tetragonal GaFeIr2 (space group P4/mmm)
functional: r²SCAN
distance between the nearest iridium and iron atoms: 2.61 Å
distance between the nearest iridium and gallium atoms: 2.61 Å

MgHfPd2Bi2 (space group I-42d)
functional: r²SCAN
450 nm reflectance: 48 %
550 nm reflectance: 48 %
633 nm reflectance: 47 %
650 nm reflectance: 48 %

trigonal CaTlKCl6 (space group P-31c)
functional: r2SCAN+rVV10
mean Bader atomic volume of potassium: 21.7 Å3
mean Bader atomic volume of thallium: 17.6 Å3
mean Bader atomic volume of calcium: 13.2 Å3
mean Bader atomic volume of chlorine: 35.3 Å3

monoclinic VLi2O2F2 (space group Cm)
functional: r2SCAN+U
distance between the nearest vanadium and oxygen atoms: 1.65 Å
distance between the nearest lithium and fluorine atoms: 1.84 Å

hexagonal CuCeGe (space group P63/mmc)
functional: r²SCAN
unsigned quadrupole coupling constant (QCC) of Ge: 10.5 MHz
position of the highest-frequency peak in the germanium NQR spectrum: 1.76 MHz

tetragonal Zn12Ta (space group I4/mmm)
functional: r²SCAN
Fermi-level DOS including spin-orbit effects: 0.20 per eV per atom
E_coh (SOC): 1.91 eV per atom

tetragonal PtLaCa2Ba (space group P4/mmm)
functional: r²SCAN
average volume per atom: 39.0 A^3/atom

monoclinic NiY2GeO6 (space group P21/c)
functional: r2SCAN+U
bulk elastic modulus: 193 GPa

monoclinic C16H16 (space group P21/c)
functional: r2SCAN+rVV10
n(C 2p) per atom summed over filled states: 3.1
occupied C 2p band center relative to the valence band maximum: -5.74 eV
n(H 1s) per atom summed over filled states: 0.7
occupied H 1s band center relative to the valence band maximum: -5.86 eV

hexagonal AlInNb4C2 (space group P-6m2)
functional: r²SCAN
Re(ε) at 633 nm: 8.1
absorptive part ε2 of the complex permittivity for 633 nm light: 14

tetragonal Ga4Ru5Zr (space group P4/mmm)
functional: r²SCAN
ratio of absorption cross-section to particle volume for a small sphere suspended in water at wavelengths of 400 to 700 nm: 13 μm²/μm³
ratio of absorption cross-section to particle volume for a small sphere suspended in water at wavelengths of 700 to 1350 nm: 9.7 μm²/μm³

orthorhombic AgIO2F2 (space group Cmcm)
functional: r2SCAN+rVV10
n(F 2p) per atom summed over filled states: 5.5
occupied F 2p band center relative to the valence band maximum: -4.75 eV